Computed values

With HSE06 ΔSCF on HSE06+D3(BJ) geometries, we obtain for a Hf atom (bonded to 7 O at 2.01 to 2.39 Å; 2.9 Å from the defect's centre; 2.5 Å into the amorphous HfO2 from the interface) at interstitial H (charge +1; 0.5 Å into the amorphous HfO2 from the interface) in a stack of amorphous HfO2 on monolayer WS2 (remark: atoms' shifts narrowly missed their lab check; one small model of the interface; the frozen core made Hf's shifts 21% too large in test molecules) a Hf 4f binding energy shift with respect to the same atom without the defect of 0.66 eV.
With PBEsol ΔSCF on HSE06 geometries, we obtain for a Hf atom (bonded to 6 O at 1.97 to 2.19 Å; 2.4 Å from the defect's centre; 1.2 Å into the monoclinic HfO2 from the interface) at an O vacancy (charge +2; 0.8 Å into the monoclinic HfO2 from the interface) in a stack of monoclinic HfO$_2$(001)/amorphous SiO$_2$ stack (remark: atoms' shifts narrowly missed their lab check; one small model of the interface; the frozen core made Hf's shifts 21% too large in test molecules) a ΔE$_B$(Hf 4f) relative to the average inside defect-free monoclinic HfO$_2$ of 0.71 eV, a frozen-orbital (initial-state) contribution to the Hf 4f BE shift relative to the mean line of the defect-free monoclinic HfO$_2$ interior of 0.56 eV and a final-state (screening) contribution to the Hf 4f binding-energy shift with respect to the mean peak position inside the monoclinic HfO$_2$ without the defect of 0.15 eV.
With PBEsol ΔSCF on HSE06 geometries, we obtain for a Hf atom (bonded to 1 H at 1.90 Å and 7 O at 2.00 to 2.73 Å; bonded to the added H; 1.1 Å into the amorphous HfO2 from the interface) at interstitial H (charge -1; 0.2 Å into the amorphous HfO2 from the interface) in a stack of amorphous HfO2 on amorphous Al2O3 (remark: atoms' shifts narrowly missed their lab check; one small model of the interface; includes a wider rearrangement of the stack; the frozen core made Hf's shifts 21% too large in test molecules) a Hf 4f binding energy shift with respect to the same atom without the defect of -0.58 eV, an initial-state Hf 4f binding energy shift relative to the same atom in the defect-free structure of -0.53 eV and a final-state relaxation contribution to the Hf 4f BE shift vs. the same atom with no defect of -0.05 eV.
Calculations on a Hf atom (bonded to 6 O at 2.02 to 2.19 Å; 2.0 Å from the defect's centre; 3.4 Å into the monoclinic HfO2(010) from the electrode's outer plane) at an O vacancy (4.1 Å into the monoclinic HfO2(010) from the electrode's outer plane) in a stack of TiN(001)/m-HfO$_2$(010)/TiN(001) stack with 7.5 extra O atoms per nm² with r2SCAN ΔSCF (remark: atoms' shifts narrowly missed their lab check; one small model of the interface; includes a wider rearrangement of the stack; atoms move off their sites; the defect has rebonded away from its first site; a lower structure may be missing; the frozen core made Hf's shifts 21% too large in test molecules) yield a Hf 4f binding energy shift with respect to the same atom without the defect of 0.32 eV.
With PBEsol ΔSCF on HSE06 geometries, we obtain for a Hf atom (bonded to 5 O at 2.01 to 2.17 Å and 1 Hf at 3.46 Å; 2.0 Å from the defect's centre; 6.7 Å into the amorphous HfO2 from the interface) at an O vacancy (charge 0; 6.6 Å into the amorphous HfO2 from the interface) in a stack of HfO2 on Si(001) (remark: atoms' shifts narrowly missed their lab check; one small model of the interface; a final state kept from drawing electrons into an empty level; without the defect, a final state kept from drawing electrons into an empty level; the frozen core made Hf's shifts 21% too large in test molecules) a Hf 4f binding energy shift with respect to the same atom without the defect of -0.24 eV, an initial-state Hf 4f binding energy shift relative to the same atom in the defect-free structure of 0.03 eV and a final-state relaxation contribution to the Hf 4f BE shift vs. the same atom with no defect of -0.27 eV.
Calculations on a Hf atom (bonded to 1 H at 2.02 Å and 7 O at 2.07 to 2.29 Å; bonded to the added H; 3.7 Å into the orthorhombic Hf0.5Zr0.5O2 from the interface) at interstitial H (charge -1; 4.2 Å into the orthorhombic Hf0.5Zr0.5O2 from the interface) in a stack of Hf$_{0.5}$Zr$_{0.5}$O$_2$ (orthorhombic, (100) orientation) on SiO$_2$ (amorphous) with PBEsol ΔSCF on HSE06 geometries (remark: atoms' shifts narrowly missed their lab check; one small model of the interface; the alloy is an ordered stand-in; the frozen core made Hf's shifts 21% too large in test molecules) yield a Hf 4f XPS shift relative to the mean line of pristine orthorhombic Hf$_{0.5}$Zr$_{0.5}$O$_2$ of -0.29 eV, an initial-state part of the Hf 4f shift relative to the mean line inside the orthorhombic Hf$_{0.5}$Zr$_{0.5}$O$_2$ without the defect of -0.20 eV and a final-state relaxation contribution to the Hf 4f binding energy shift relative to the average for atoms inside pristine orthorhombic Hf$_{0.5}$Zr$_{0.5}$O$_2$ of -0.09 eV.
With r2SCAN ΔSCF on HSE06 geometries, we obtain for a Hf atom (bonded to 6 O at 1.96 to 2.16 Å; 5.5 Å from the defect's centre; 1.4 Å into the amorphous HfO2 from the SiO2/HfO2 interface nearest the channel's lower face) at interstitial H (charge +1; 1.5 Å into the amorphous SiO2 from the Si/SiO2 interface at the channel's lower face) in a stack of HfO$_2$/SiO$_2$/(110) Si heterostructure (remark: atoms' shifts narrowly missed their lab check; one small model of the interface; without the defect, a final state kept from drawing electrons into an empty level; a final state kept from drawing electrons into an empty level; the frozen core made Hf's shifts 21% too large in test molecules) a Hf 4f binding energy shift with respect to the same atom without the defect of 0.12 eV.
With PBEsol ΔSCF on HSE06 geometries, we obtain for a Hf atom (bonded to 6 O at 1.91 to 2.41 Å; 4.2 Å from the defect's centre; 4.1 Å into the amorphous HfO2 from the interface) at an O vacancy with added H (charge +3; 5.1 Å into the amorphous HfO2 from the interface) in a stack of amorphous HfO2 on amorphous InGaZn4O7 (remark: atoms' shifts narrowly missed their lab check; one small model of the interface; includes a wider rearrangement of the stack; atoms move off their sites; the passivant doesn't stay bonded at the defect; the defect has rebonded away from its first site; the frozen core made Hf's shifts 21% too large in test molecules) a Hf 4f binding energy shift with respect to the same atom without the defect of 0.30 eV, an initial-state Hf 4f binding energy shift relative to the same atom in the defect-free structure of 0.28 eV and a final-state relaxation contribution to the Hf 4f BE shift vs. the same atom with no defect of 0.02 eV.
With r2SCAN ΔSCF, we obtain for Hf on Ga's site next to Zn on Ga's site in β-Ga2O3 (C2/m) (charge 0, on the Ga site with 6 O at 1.94 to 2.07 Å, atom: Hf with 6 O at 1.97 to 2.19 Å, part of the defect) (remark: such values missed their lab check, which had only other elements; the frozen core may make Hf's shifts 10 to 20% too large) a ΔE$_B$(Hf 4f) relative to Hf_Ga (q = +1) of -0.56 eV, an initial-state term of ΔE$_B$(Hf 4f) (reference: Hf on the Ga site, defect charge +1) of -0.56 eV and a core-hole screening contribution to the Hf 4f binding-energy shift with respect to substitutional Hf_Ga with charge +1 of 0.00 eV.